{"compound": "SrPbHfTiO₆", "space_group": "Pmmm, no. 47", "method": "WC", "remark": "doubtful: it includes the strain energy of another functional's geometry", "alloy formation enthalpy from the P4/mmm parent compounds Sr₂HfTiO₆ and Pb₂HfTiO₆ [meV atom⁻¹]": -0.564}